HgBeTe₂ (#33) was studied in r²SCAN+rVV10, where its density equals 6.97 g/cm³ and its cohesive energy equals 2.71 eV/atom.
Within DFT-r2SCAN, monoclinic Li$_4$CaW$_3$O$_{12}$ (P2/c) is found to have a density of 6.11 g/cm³, an energy above competing phases of 13 meV/atom and a cohesive energy of 5.86 eV/atom.